formula & case & functional & remark & workfunction [eV] \\
\hline
SSeTi & 2D form, two layers, parallel, Se over S & vdW-DF-cx & - & 5.56 \\
GeSb$_{2}$Se$_{4}$ & 2D form, two layers, turned 180°, Se over a deeper Se & LDA & doubtful & 5.82 \\
tantalum disulphide & 2D form, two layers, turned 180°, S over a hollow & PBE+D3(BJ) & - & 5.94 \\
CrIP & 2D form, two layers, parallel, P over Cr & rev-vdW-DF2 & doubtful & 4.58 \\
niobium(IV) selenide & 2D form & PBE+D3(BJ) & - & 5.51 \\
GeSSe & 2D form, two layers, turned 180°, Se over Se & PBE+D3(BJ) & - & 5.98 \\
GeSb2S4 & sheet, two layers, parallel, S over S & rev-vdW-DF2 & doubtful & 4.94 \\
niobium(IV) sulfide & 2D form, two layers, turned 180°, S over a hollow & LDA & - & 6.32 \\
PbGeSe2Te & sheet, two layers, parallel, Se over Te & r2SCAN+SOC & doubtful & 5.92 \\
NbSSe & sheet, two layers, parallel, Se over a hollow & PBE+D3(BJ) & doubtful & 5.85 \\
SSeV & 2D form, two layers, parallel, Se over Se & PBE+D3(BJ) & doubtful & 5.49 \\
VS2 & sheet, two layers, parallel, S over V & LDA & doubtful & 6.30 \\
copper aluminum sulfide (CuAl$_{2}$S$_{4}$) & 2D form & r2SCAN+D3(BJ) & doubtful & 6.82 \\
BrNNb & 2D form & MS2 & doubtful & 4.74 \\
vanadium(IV) telluride & 2D form & LDA & - & 5.21 \\
Ge$_{2}$SbScSe$_{5}$ & 2D form, two layers, turned 180°, Se over a deeper Se & LDA & doubtful & 4.02 \\
zirconium(IV) telluride & 2D form, two layers, turned 180°, Te over Te & PBE+D3(BJ) & - & 4.85 \\
Pt$_{2}$STe & 2D form & LDA & doubtful & 4.82 \\
GeSc$_{2}$Se$_{2}$Te$_{2}$ & 2D form, two layers, parallel, Se over Te & rev-vdW-DF2 & doubtful & 5.41 \\
HfSTe & 2D form & PBE+D3(BJ) & - & 4.70 \\
MoSTe & sheet, two layers, turned 180°, S over Te & PBE+D3(BJ) & doubtful & 3.29 \\
carbon & 2D form, two layers, parallel, C over a hollow & rev-vdW-DF2 & doubtful & 4.45 \\
AuInSe2 & sheet & LDA & - & 4.78 \\
SeSnTe & 2D form, two layers, turned 180°, Te over Sn & PBE+D3(BJ) & doubtful & 5.32 \\
BiBrInP & 2D form & PBE+D3(BJ) & doubtful & 4.89 \\
Si & sheet & HSE & - & 4.68 \\
InN$_{2}$P & 2D form & PBE+D3 & doubtful & 4.17 \\
InSbSeTe$_{2}$ & 2D form, two layers, parallel, Te over In & PBE+D3(BJ) & doubtful & 5.26 \\
titanium(IV) selenide & 2D form, two layers, turned 180°, Se over Ti & LDA & - & 5.59 \\
ZnAl2S4 & sheet & LDA & doubtful & 3.55 \\
cobalt ditelluride & 2D form, two layers, parallel, Te over Te & rev-vdW-DF2 & - & 5.06 \\
SSeTa & 2D form & rev-vdW-DF2 & doubtful & 5.83 \\